{"formula": "Tl2NdTbSe4", "sg": "#10", "xc": "r2SCAN+rVV10", "out-of-plane hole effective mass (⊥ ab) [m₀]": 0.18, "hole effective mass along [010] [m₀]": 0.40, "hole effective mass along the a axis [m₀]": 0.40}
{"formula": "Bi3PSe3", "sg": "#11", "xc": "r2SCAN+rVV10", "minimum Bi–Se interatomic distance [angstrom]": 2.66, "minimum Bi–P interatomic distance [angstrom]": 2.75}
{"formula": "CrFeB", "sg": "#12", "xc": "r²SCAN", "nearest-neighbour B–B distance [angstrom]": 1.79, "minimum Fe–B interatomic distance [angstrom]": 2.07, "minimum Cr–B interatomic distance [angstrom]": 2.17}
{"formula": "AgMn2Br6", "sg": "#162", "xc": "HSE", "maximum absolute site-projected moment within Mn spheres [μ_B]": 4.44, "maximum absolute site-projected moment within Ag spheres [μ_B]": 0.14}
{"formula": "RaAs", "sg": "#189", "xc": "r2SCAN+rVV10", "formation enthalpy [eV/atom]": -1.14}
{"formula": "C7H7NO2", "sg": "#4", "xc": "r2SCAN+rVV10 shifted to the HSE06 gap", "energy at which direct absorption first reaches 1 per micrometre [eV]": 4.99, "calculated absorption edge offset above Eg [eV]": 0.16, "energy at which direct absorption first reaches 10 per micrometre [eV]": 5.14, "589 nm absorption coefficient due to k-conserving transitions [per μm]": 0.00, "ideal PCE at 0.5 μm absorber thickness (direct transitions only) [%]": 0.0}
{"formula": "Sc3RuAl3Si2", "sg": "#189", "xc": "r²SCAN", "remark": "metallic, and in good metals electrons carry most of the heat", "Pugh ratio (K/G)": 1.37, "speed of sound (longitudinal) [km/s]": 7.55, "shear-wave speed cs [km/s]": 4.59, "average sound velocity [km/s]": 5.07, "Debye temperature (ΘD) [K]": 587, "κph,min [W/mK]": 1.4}
{"formula": "La2Rh3Pt", "sg": "R-3m", "xc": "r²SCAN", "interband contribution to ε2 at 0.5 eV": 53, "interband contribution to ε2 at 0.75 eV": 52, "interband contribution to ε2 at 1 eV": 39, "interband contribution to ε2 at 1.25 eV": 40, "interband contribution to ε2 at 1.5 eV": 46, "interband contribution to ε2 at 2 eV": 25}
{"formula": "Sr2CeTa2N6", "sg": "#139", "xc": "r2SCAN shifted to the HSE06 gap", "calculated absorption edge offset above Eg [eV]": 0.28, "energy at which direct absorption first reaches 10 per micrometre [eV]": 2.10, "589 nm absorption coefficient due to k-conserving transitions [per μm]": 10, "ideal PCE at 0.5 μm absorber thickness (direct transitions only) [%]": 20.9}
{"formula": "KOH·4H2O", "sg": "#14", "xc": "r2SCAN+rVV10", "average electron effective mass [m₀]": 0.52}
{"formula": "Sr3Pt2Sn7", "sg": "#65", "xc": "r²SCAN", "volume per atom [Å³ per atom]": 27.0}
{"formula": "K3Al2(AsO4)3", "sg": "#33", "xc": "r2SCAN shifted to the HSE06 gap", "n∞": 1.55, "electronic part of the relative permittivity (εel)": 2.40, "n(589 nm)": 1.56, "birefringence in the long-wavelength limit": 0.007, "optical birefringence at 589 nm": 0.008, "Abbe number (νd)": 59}